DFT results

compound & space group & method & electronic DOS in a window of about ±0.4 eV centered on the Fermi energy [states/eV per atom] \\
\hline
hexagonal TiCu$_{3}$ & P6$_{3}$/mmc, hexagonal & DFT-r2SCAN & 0.880 \\